Simulation summary

intermetallic CoRhNi₂Cu₂ [P3m1], 1 + 1 superlattice by r2SCAN → magnetic moment 0.63 Bohr magnetons per atom
ScAlO3 [Pm-3m] by HSEsol → calculated VBM–CBM gap 2.83 eV
GaCBr, nanosheet, two layers, parallel, Br over Ga by PBE+D3(BJ) → cell parameter a 3.411 Å, mean nearest-neighbour distance 2.073 Å, thickness d from the bottommost to the topmost atom 17.11 Å, centre-to-centre interlayer spacing 10.18 Å
HfSn₃S₈ (hafnium tin sulfide) [Cm] by optB88-vdW → calculated VBM–CBM gap 0.00 eV